First-principles data

When a Cl atom occupying an O lattice site (Cl(O)) (site 3 of 3) in Nb3CaO6 (space group Immm) (1 out of 24) is calculated with r2SCAN meta-GGA, the substitution energy E_sub is 4.4 eV. When W substituting for Rh (12-fold site) in Rh2Al5 (space group P63/mmc) (1 in 8) is calculated with BLYP (remark: doubtful: it includes the strain energy of another functional's geometry), the substitution energy E_sub is 2.7 eV.